Computed values

PBEsol gives CaHf3S6 (C2/m, No. 12) (wavelength: 633, thickness: 10) a redness a* of -11, a yellowness b* of -13, a chroma C* of 17, a share of sunlight that a flat surface absorbs of 61 %, a transmittance of daylight through a film 10 nm thick of 68 % and a width of the hyperbolic range of photon energy of 0.89 eV.

r2SCAN+rVV10 gives C7PSr2 (P-1, No. 2) (wavelength: 633, thickness: 10) a redness a* of -2, a yellowness b* of -15, a chroma C* of 15, a share of sunlight that a flat surface absorbs of 63 %, a transmittance of daylight through a film 10 nm thick of 82 % and a width of the hyperbolic range of photon energy of 1.32 eV.